Calculated properties

[r2SCAN+rVV10] Q³ α-cristobalite SiO2(101) surface (4.9 SiOH nm⁻²), band of the rock of CH3 bonded to C (mixed with the skeletal bend at C bonded to three C and O; skeletal bend at Hf bonded to two Cl and three O; the 5th highest in wavenumber of 5 such; one mode per cell) at the reacting site after the step O-HfCl3* + tBuOH → O-HfCl2(OtBu)* + HCl (earlier: HfCl4 binds at O-H and loses Cl as HCl), cell area 1.6 nm² (remark: the product may have lower forms): share of the assigned vibration in the band = 38 %
[rev-vdW-DF2] Ru(chd)(CO)2 adsorbed on Al/Ru-terminated RuAl(110), chd: 1,3-cyclohexadiene (remark: this method missed its lab check): formation energy relative to Ru(s), CH4(g), H2O(g) and H2(g) = 7.06 eV